otherwise clean Si₀.₅Ge₀.₅(001)-2×1 with its in-plane lattice constant fixed to that of Si (strain −2.0%), reaction SiCl2* → SiCl* + Cl* (decomposition of an adsorbed fragment; the group's Cl moves to a surface Si atom that is two bonds from its site) bridging the two atoms of one dimer (Si and Si), surface cell area 2.36 nm² by transition-state theory on RPBE//r²SCAN+rVV10 (remark: r2SCAN+rVV10 missed its lab check on barriers; one random arrangement of the alloy) → common logarithm of the reaction rate constant over the barrier (s⁻¹) at T = 400 °C 8.8, common logarithm of the reaction rate constant over the barrier (s⁻¹) at T = 600 °C 9.7, common logarithm of the reaction rate constant over the barrier (s⁻¹) at T = 800 °C 10.2, common logarithm of the reaction rate constant over the barrier (s⁻¹) at T = 1000 °C 10.6
elementary step HCl(ads) + O(ads) → OH(ads) + Cl(ads) on Mo(110) by rev-vdW-DF2 (remark: this method missed its lab check; no saddle, as the path falls straight to the products; the top lies below the separated reactants or products) → maximum energy along the proposed reaction path, relative to the separately adsorbed reactants -0.05 eV
hcp Ru (10-12)[1-210] symmetrical tilt grain boundary containing Co, Ru-site substitution, solute areal density 5.84 nm⁻² by LDA + Landauer transport (remark: the same calculation in r2SCAN missed its lab check on pure metals' clean boundaries; what a magnetic solute adds depends strongly on the functional; the functionals differ on the solute's moment; may not be converged) → spin-up specific resistance 0.953 fΩ m², spin-down specific resistance 0.964 fΩ m²
baddeleyite-type hafnium(IV) oxide, N on the O site, O sublattice position coordinated by 3 Hf atoms, mean separation 2.08 Å, total spin magnetization 1 μB (charge state +2), 0 μB (charge state +1), metastable state of the +2 defect by DD-r²SCAN (remark: one charge is never the lowest (negative U); such values missed their lab check) → E_rel (q = +2, from the q = +1 geometry) 1.39 eV, Huang–Rhys factor for lattice relaxation after the charge-state change +1 → +2, evaluated in charge state +2 34, 1D effective phonon energy ħΩ, charge +2, +2/+1 CCD 36 meV, E_rel (q = +1, from the q = +2 geometry) 1.42 eV, Huang–Rhys factor for lattice relaxation after the charge-state change +2 → +1, evaluated in charge state +1 34, 1D effective phonon energy ħΩ, charge +1, +2/+1 CCD 37 meV
Si-doped Pca21 HfO₂, 12.5% of cation sites, with (100)-layered dopants occupying adjacent cation planes in sequence, stress-free Hf₂₈Si₄O₆₄ supercell, lowest-barrier unconstrained polarization reversal pathway found in 32 f.u. by r²SCAN+rVV10 (remark: not checked against measurements; the saddle is unconfirmed) → ΔEsw (switching barrier) 39.2 meV per formula unit
SiHCl₃* → SiCl₃* + H* on the Mo/Si-terminated (110) surface of tetragonal MoSi₂ by rev-vdW-DF2 (remark: not checked against measurements) → ΔE of reaction with adsorbates at infinite separation 0.02 eV
bare AlN (10-10) substrate, Cl atom (bonded to Al of the surface) of reacted SiCl4 (split into Cl3Si (on Al and N) and Cl (on Al)), coverage 1.08 × 10¹⁴ cm⁻² by r²SCAN+rVV10 (remark: other products may be lower) → r(Cl_ads–Al_surf) 2.14 angstrom, vertical offset Δz from the highest non-H atom of the pre-adsorption surface 2.1 angstrom
amorphous In-Ga oxide (In:Ga = 1:2), O atom (neighbours Ga at 1.86 Å (which has 3 O), Ga at 1.88 Å (4 O), In at 2.25 Å (6 O); 2.88 Å from the defect) at an O vacancy (charge +1; the missing O was bonded to 1 In and 2 Ga; nearest metals Ga at 1.8 Å, Ga at 1.9 Å, In at 2.0 Å, Ga at 3.0 Å and Ga at 3.3 Å) by HSE06 on r²SCAN geometries (remark: a learned potential made the glass; this form is never the stable one in HSE06) → atomic s spin population ρs in the PAW sphere 0.007 electrons, p-orbital spin population in the atom's PAW sphere 0.046 electrons